## low-density amorphous structure of InGaZnO4 at 5.24 grams per cubic centimetre, O atom (bonded to 1 In and 3 Zn; to 2 In and 2 Zn without the defect; 2.57 Å from the defect) at an O vacancy (charge 0; the missing O was bonded to 1 Ga and 2 Zn; nearest metals Ga at 1.4 Å, Zn at 1.6 Å, Zn at 2.4 Å, Zn at 3.2 Å and In at 3.5 Å)
HSE06 on r²SCAN geometries results
remark: such values missed their lab check; a learned potential made the glass; the sign means little, as η is near 1
oxygen-17 quadrupolar coupling C_Q: 3.05 MHz